Simulation summary

La2 Ni3 Pt1 in R-3m, rhombohedral was studied in r2SCAN+rVV10, where its formation energy equals -0.5 eV/atom.

Na4NiPtSe4 in Cm was studied in SevenNet-l3i5 (machine-learned potential), where its formation energy equals -0.8 eV/atom.

Within MACE-MPA-0 (machine-learned potential), Sc8ZrN6 in R-3 is found to have a formation energy of -1.6 eV/atom.

Within LDA, Ba3 Bi2 Li2 Na1 Sb1 in Imm2, orthorhombic (remark: doubtful: it includes the strain energy of another functional's geometry) is found to have a formation energy of -0.9 eV/atom.

Within r2SCAN+rVV10, As1 Ga5 N7 Sb3 in P3m1, trigonal is found to have a formation energy of 0.0 eV/atom.

Within MACE-MPA-0 (machine-learned potential), Ge1 Ta1 in P213, cubic is found to have a formation energy of -0.3 eV/atom.

Experimentally, Ni3 Sn4 (C2/m) has a formation enthalpy of -168 kJ/mol, or -0.249 eV/atom (298 K). Within r²SCAN, Ni3 Sn4 in C2/m, monoclinic is found to have a formation energy of -0.2 eV/atom.

Within PBEsol, Co2 Ga1 Sc1 in Cmcm, orthorhombic is found to have a formation energy of -0.3 eV/atom.

Within r²SCAN, N3 Nb2 Ta1 in R32, rhombohedral is found to have a formation energy of -1.3 eV/atom.

ordered Cd3BeSe2.5Te1.5 in P3m1, trigonal was studied in GAM, where its formation energy equals -0.3 eV/atom.

dicobalt boride in Fddd, orthorhombic was studied in OFR2 (remark: doubtful: it includes the strain energy of another functional's geometry), where its formation energy equals -0.3 eV/atom.

Within vdW-DF2, Ba1 Bi1 Cu1 S2 Se1 in Cmcm, orthorhombic (remark: doubtful: it includes the strain energy of another functional's geometry) is found to have a formation energy of -1.0 eV/atom.